First-principles data

an isolated pair of neutral Cl and Ba atoms, lowest electronic state found; scalar-relativistic r2SCAN; relative energy E$_{rel}$ of the second-lowest vs. the lowest electronic configuration found at 1.3 Å: 0.02 eV; relative energy E$_{rel}$ of the second-lowest vs. the lowest electronic configuration found at 1.4 Å: 0.27 eV; relative energy E$_{rel}$ of the second-lowest vs. the lowest electronic configuration found at 1.5 Å: 0.40 eV
Na–V pair (neutral atoms, isolated), lowest-energy electronic state found; scalar-relativistic r2SCAN; relative energy E$_{rel}$ of the second-lowest vs. the lowest electronic configuration found at 0.15 Å: 0.46 eV; relative energy E$_{rel}$ of the second-lowest vs. the lowest electronic configuration found at 0.2 Å: 0.48 eV; relative energy E$_{rel}$ of the second-lowest vs. the lowest electronic configuration found at 0.25 Å: 0.08 eV; relative energy E$_{rel}$ of the second-lowest vs. the lowest electronic configuration found at 0.3 Å: 0.67 eV; relative energy E$_{rel}$ of the second-lowest vs. the lowest electronic configuration found at 0.35 Å: 0.90 eV; relative energy E$_{rel}$ of the second-lowest vs. the lowest electronic configuration found at 0.5 Å: 0.99 eV